DFT results

crystal & system & method & remark & ¹⁷O NMR quadrupolar coupling parameter C_Q [MHz] \\
\hline
amorphous InGaZnO4 (a-InGaZnO4) & O atom (bonded to 2 In, 1 Ga and 1 Zn; 3.32 Å from the defect) at an O vacancy (charge 0; the missing O was bonded to 2 Ga and 1 Zn; nearest metals Ga at 1.3 Å, Zn at 1.9 Å, Ga at 2.5 Å, Ga at 3.1 Å and Zn at 3.4 Å) & HSE06 on r2SCAN geometries & such values missed their lab check; a learned potential made the glass & 2.61 \\